First-principles data

Ga on Si's site next to Zn on Si's site in diamond cubic Si [Fd-3m] (net spin 1 μB at charge 0 and 0 μB at charge -1) was studied in HISS, where its mass-weighted displacement ΔQ between the charge states (0/-1) equals 1.32 amu^½ Å and its largest displacement of an atom between the charge states (0/-1) equals 0.09 Å.
Within DD-r2SCAN, a pair made of a vacancy on the Si sublattice and Si-site Mg (VSi–MgSi) in 4H-silicon carbide (kk configuration on Si sites, total magnetic moment 0 μ_B for q = 0 and 1 μ_B for q = -1, metastable configuration for q = 0) (remark: the same atoms are lower as another defect; may be a broken-symmetry spin state) is found to have a mass-weighted displacement ΔQ between the charge states (0/-1) of 0.92 amu^½ Å and a largest displacement of an atom between the charge states (0/-1) of 0.12 Å.
A pair made of a native N interstitial and Ga-site Sc (N_i–Sc_Ga) in wurtzite gallium nitride [P6_3mc] (total magnetic moment 1 μB for q = +2 and 2 μB for q = +1) was studied in DD-r2SCAN, where its mass-weighted displacement ΔQ between the charge states (+2/+1) equals 3.39 amu^½ Å and its largest displacement of an atom between the charge states (+2/+1) equals 0.51 Å.
Within DD-r2SCAN, Al-site Au (AuAl) in w-aluminum nitride (total magnetic moment 2 μB for q = 0 and 1 μB for q = -1) is found to have a mass-weighted displacement ΔQ between the charge states (0/-1) of 2.00 amu^½ Å and a largest displacement of an atom between the charge states (0/-1) of 0.12 Å.
A pair made of a vacancy on the Ga sublattice and Ga-site Mg (VGa–MgGa) in β-gallium(III) oxide [C2/m] (first Ga site 4-coordinate by O, mean 1.84 Å, second Ga site 6-coordinate by O, mean 2.00 Å, spin-only moments 2 μB (charge -2) and 1 μB (charge -3), charge -2 in a higher-lying local minimum) was studied in DD-r2SCAN (remark: the pair isn't bound at some charges; an unsure charge correction; its two charges lie on unlike sites), where its mass-weighted displacement ΔQ between the charge states (-2/-3) equals 2.89 amu^½ Å and its largest displacement of an atom between the charge states (-2/-3) equals 0.17 Å.
Within DD-r2SCAN, N on O's site in hexagonal La2O3 [P-3m1] (net spin 1 μB at charge 0 and 0 μB at charge -1) is found to have a mass-weighted displacement ΔQ between the charge states (0/-1) of 2.79 amu^½ Å and a largest displacement of an atom between the charge states (0/-1) of 0.08 Å.
O-site Te (TeO) in wurtzite zinc oxide (total magnetic moment 0 μB for q = +2 and 1 μB for q = +1) was studied in HISS, where its mass-weighted displacement ΔQ between the charge states (+2/+1) equals 7.98 amu^½ Å and its largest displacement of an atom between the charge states (+2/+1) equals 0.87 Å.
Within DFT (r2SCAN), Be on Al's site in alpha-Al2O3 [R-3c] (net spin 3 μB at charge +2 and 2 μB at charge +1) (remark: the spin is unsure; one charge would lose its carrier to a band) is found to have a mass-weighted displacement ΔQ between the charge states (+2/+1) of 1.03 amu^½ Å and a largest displacement of an atom between the charge states (+2/+1) of 0.11 Å.
interstitial O near the a-HfO2/a-Al2O3 interface (site 0.1 Å deep on the a-Al2O3 side of interface 2, coordination 1 Al + 2 Hf + 1 O for q = 0, 1 Al + 2 Hf for q = -2) was studied in hybrid DFT (HSE06) (remark: one site in one model; a metastable level; not converged with the cell's size; this method missed its lab check; includes rebonding), where its mass-weighted displacement ΔQ between the charge states (0/-1) equals 5.3 amu^½ Å.
A native As interstitial (As_i) in zincblende gallium arsenide [F-43m] (total magnetic moment 0 μB for q = +1 and 1 μB for q = 0, metastable configuration at q = 0) was studied in DFT (r2SCAN), where its mass-weighted displacement ΔQ between the charge states (+1/0) equals 13.52 amu^½ Å and its largest displacement of an atom between the charge states (+1/0) equals 0.76 Å.
Ti-site Co (CoTi) in rutile (titanium dioxide) (total magnetic moment 3 μB for q = +2 and 2 μB for q = +1) was studied in hybrid DFT (HSE06) (remark: the same atoms are lower as another defect; one charge is never the lowest (negative U); depends on the cell's size), where its mass-weighted displacement ΔQ between the charge states (+2/+1) equals 4.43 amu^½ Å and its largest displacement of an atom between the charge states (+2/+1) equals 0.23 Å.
Within HISS, B on Si's site next to P on Si's site in α-quartz SiO2 [P3221] (net spin 0 μB at charge 0 and 1 μB at charge -1, in a metastable form at charge 0) (remark: one charge is never the lowest (negative U)) is found to have a mass-weighted displacement ΔQ between the charge states (0/-1) of 4.60 amu^½ Å and a largest displacement of an atom between the charge states (0/-1) of 0.57 Å.
Within hybrid DFT (HSE06), Pt on C's site in C [Fd-3m] (net spin 1 μB at charge +1 and 0 μB at charge 0) (remark: the spin is unsure) is found to have a mass-weighted displacement ΔQ between the charge states (+1/0) of 2.65 amu^½ Å and a largest displacement of an atom between the charge states (+1/0) of 0.17 Å.
An interstitial N atom (N_i) in HfZrO4 (HZO) [Pc] (total magnetic moment 0 μB for q = +3 and 1 μB for q = +2, metastable configuration at q = +2) was studied in DD-r2SCAN, where its mass-weighted displacement ΔQ between the charge states (+3/+2) equals 6.64 amu^½ Å and its largest displacement of an atom between the charge states (+3/+2) equals 1.01 Å.
Zr-site Sn (SnZr) in baddeleyite (zirconium dioxide) (total magnetic moment 0 μB for q = 0 and 1 μB for q = -1) was studied in hybrid DFT (HSE06) (remark: one charge is never the lowest (negative U)), where its mass-weighted displacement ΔQ between the charge states (0/-1) equals 1.95 amu^½ Å and its largest displacement of an atom between the charge states (0/-1) equals 0.21 Å.
Within hybrid DFT (HSE06), a vacancy on the N sublattice (VN) in cubic boron nitride (total magnetic moment 0 μB for q = +1 and 1 μB for q = 0) is found to have a mass-weighted displacement ΔQ between the charge states (+1/0) of 1.11 amu^½ Å and a largest displacement of an atom between the charge states (+1/0) of 0.13 Å.